## Ca$_3$Al$_2$(SeO$_3$)$_6$ in R$\bar{3}$c, rhombohedral
r2SCAN meta-GGA results
electron eff. mass (ab plane): 1.4 m_0
electron effective mass along the c axis: 3.0 m_0

## FrKH4 in P1
r2SCAN meta-GGA results
electron m* at 7° relative to the a axis: 0.64 m_0
conduction-band effective mass at 18° to the b direction: 1.5 m_0
electron effective mass in a direction tilted 17 degrees from the perpendicular to the ab plane: 2.9 m_0